Calculated properties

At the r2SCAN meta-GGA level, the (001) surface of BaLaSn (space group I4/mmm) shows a workfunction of 2.00 eV. At the r2SCAN meta-GGA level, the monoclinic Mn1 Ni1 Si2 (100) surface (space group P2$_1$) shows a workfunction of 4.77 eV. At the r2SCAN meta-GGA level, the trigonal Ga2 Mo1 Ti3 (0001) surface (space group P$\bar{3}$m1) shows a workfunction of 3.52 eV. According to r2SCAN meta-GGA, the tetragonal Si4 Ti5 (110) surface (space group P4$_1$2$_1$2) has a workfunction of 4.59 eV. At the r2SCAN meta-GGA level, the hexagonal Fe1 Ga1 Mn1 (21$\bar{3}$0) surface (space group P6$_3$/mmc) shows a workfunction of 4.46 eV. At the r2SCAN meta-GGA level, the tetragonal Sc5 Te4 (120) surface (space group I4/m) shows a workfunction of 3.25 eV. At the r2SCAN meta-GGA level, the monoclinic Ca2 Cu2 Si1 (100) surface (space group C2/c) shows a workfunction of 2.44 eV. At the r2SCAN meta-GGA level, the tetragonal Co1 Nb4 Si1 (332) surface (space group P4/mcc) (ISPIN = 1) shows a workfunction of 4.24 eV. According to r2SCAN meta-GGA, the tetragonal B1 Fe5 Si2 (100) surface (space group I4/mcm) has a workfunction of 4.64 eV. At the r2SCAN meta-GGA level, the tetragonal Ga4 Pd1 Ru3 (104) surface (space group P4/mmm) shows a workfunction of 4.77 eV. According to r2SCAN meta-GGA, the monoclinic Hf1 Mo2 Nb6 (110) surface (space group C2/m) has a workfunction of 3.65 eV. According to r2SCAN meta-GGA, the (111) surface of Mn2Fe21B6 (space group Fm-3m) has a workfunction of 4.22 eV. According to r2SCAN meta-GGA, the tetragonal Fe1 Nb4 P1 (001) surface (space group P4/nbm) has a workfunction of 4.22 eV. At the r2SCAN meta-GGA level, the monoclinic C2 Nb2 Th1 (100) surface (space group C2/c) shows a workfunction of 3.60 eV. According to r2SCAN meta-GGA, the cubic Laves phase HfCo$_2$ (100) surface has a workfunction of 3.82 eV. According to r2SCAN meta-GGA, the monoclinic Sc5 Se2 (110) surface (space group C2/c) has a workfunction of 2.79 eV.